Simulation summary

compound, space group, method, bulk elastic modulus [GPa]
tetragonal Fe5Ti4Hf, P4/mmm, DFT-r2SCAN, 199
tetragonal Ga3Zn4MgLa2, P-4m2, DFT-r2SCAN, 72
monoclinic manganese metagermanate, -, r2SCAN+U, 116
WPd2Au, P4/mmm, DFT-r2SCAN, 203
Ta2Be, I4/mcm, DFT-r2SCAN, 197
hexagonal Zn6ZrMg2, P6/mmm, DFT-r2SCAN, 79
orthorhombic AlCuSr2, Amm2, DFT-r2SCAN, 30
trigonal V2ScRb3O8, P-3m1, DFT-r2SCAN, 57